* bare TiN(100), surface Ti atom (bonded to 5 N and H; 0.1 Å below the adsorbate-free surface's top heavy atom; one of 2 alike) beside intact adsorbed SiH2, coverage 0.86 per nm²: PBEsol ΔSCF on r2SCAN+rVV10 geometries (remark: its lab check passed, but had no case like this; its calibration, in a metal, may not carry over) Ti 2p3/2 binding energy (referenced to the Fermi level, calibrated to one measured line) 454.78 eV
* bare TiSi₂ (001) substrate (C54 phase), surface Ti atom (bonded to H and 8 Si; level with the adsorbate-free surface's top heavy atom) beside intact adsorbed SiH3(NiPr2), coverage 0.64 per nm²: PBEsol ΔSCF on r2SCAN+rVV10 geometries (remark: its lab check passed, but had no case like this; the thin slab distorts; the surface is metastable, as it has a lower form; its calibration, in a metal, may not carry over; a bond of the surface opens) Ti 2p3/2 binding energy (referenced to the Fermi level, calibrated to one measured line) 453.76 eV